Calculated properties

| crystal | symmetry | case | theory | remark | result |
|---|---|---|---|---|---|
| Sc4PdPt2Ga | R-3m | - | r2SCAN-L | - | electronic density of states near the Fermi level (within about 0.2 eV) 0.566 states/eV per atom |
| LaGa2 | P6/mmm | +2% uniaxial strain along [1-100] | MS2 | - | electronic density of states near the Fermi level (within about 0.2 eV) 0.530 states/eV per atom; Fermi velocity averaged over the Fermi surface 4.820 10⁵ m/s; energy relative to the unstrained structure 4.192 meV/atom; uniaxial normal stress (compression negative) 2.841 GPa |
| CuClI | P-1 | -0.75% uniaxial strain along [100] | OFR2 | - | electronic density of states near the Fermi level (within about 0.2 eV) 0.589 states/eV per atom |
| Ag3Pd3InSb | Imm2 | -2.4% biaxial strain in the (010) plane | r2SCAN+SOC | - | electronic density of states near the Fermi level (within about 0.2 eV) 0.369 states/eV per atom |
| Cr2TiTa2C5 | R3m | - | DFT-PBEsol | doubtful | electronic density of states near the Fermi level (within about 0.2 eV) 0.644 states/eV per atom |
| FePd2Se2 | Ibam | -2.4% uniaxial strain along [010] | hybrid DFT (HSE06) | - | electronic density of states near the Fermi level (within about 0.2 eV) 0.344 states/eV per atom; spin polarization P close to the Fermi level 15.32 %; largest single-site spin moment (m_max) 2.816 μ_B |
| MgZrHg | P4/nmm | on the lattice of MgZrZn | rSCAN | - | electronic density of states near the Fermi level (within about 0.2 eV) 0.483 states/eV per atom |
| Zr3Ti2VCu2 | C2 | - | DFT-PBEsol | - | electronic density of states near the Fermi level (within about 0.2 eV) 1.116 states/eV per atom; spin polarization P close to the Fermi level -4.09 %; largest single-site spin moment (m_max) 0.213 μ_B |
| Al4N2AsP | P3m1 | at 10 GPa | DFT (r2SCAN) | - | electronic density of states near the Fermi level (within about 0.2 eV) 0.176 states/eV per atom |
| InBi | P4/nmm | +3% biaxial strain in the (100) plane | WC | - | electronic density of states near the Fermi level (within about 0.2 eV) 0.281 states/eV per atom |
| TiPt2SSe5 | P3m1 | - | GFN1-xTB (tight binding) | doubtful: it relaxed to a cell whose proportions differ from the given one's by over 8% | electronic density of states near the Fermi level (within about 0.2 eV) 1.173 states/eV per atom |
| Pb3Se4 | C2/m | - | TM | - | electronic density of states near the Fermi level (within about 0.2 eV) 0.539 states/eV per atom |
| Hf3Ge2 | P4/mbm | -3.6% biaxial strain in the (001) plane | SG4 | - | electronic density of states near the Fermi level (within about 0.2 eV) 0.680 states/eV per atom; energy relative to the unstrained structure 41.75 meV/atom; mean in-plane stress σ∥ (positive = tensile) -10.91 GPa |
| TiPt2Al4 | R-3m | - | DFT (r2SCAN) | - | electronic density of states near the Fermi level (within about 0.2 eV) 0.509 states/eV per atom; spin polarization P close to the Fermi level 63.43 %; largest single-site spin moment (m_max) 0.728 μ_B |
| CaMn2C2 | Fddd | spins alternating (010) planes | DFT (LDA) | - | electronic density of states near the Fermi level (within about 0.2 eV) 1.119 states/eV per atom; largest single-site spin moment (m_max) 0.001 μ_B |
| Mg4In3Sn | P4/mmm | - | hybrid DFT (HSE06) | doubtful | electronic density of states near the Fermi level (within about 0.2 eV) 0.330 states/eV per atom |